DFT results

| Crystal | Space group | System | Functional | Remark | Li 1s core-level shift with respect to Li_Ga in the -2 charge state [eV] |
|---|---|---|---|---|---|
| beta-Ga2O3 | #12 | Li–In complex (Li_i–In_Ga), charge +1, on the Ga site with 6 O at 1.94 to 2.07 Å, atom: Li with 4 O at 1.74 to 2.28 Å and 3 Ga at 2.33 to 2.56 Å, part of the defect | PBEsol ΔSCF on r²SCAN geometries | such values missed their lab check, which had only other elements | 1.94 |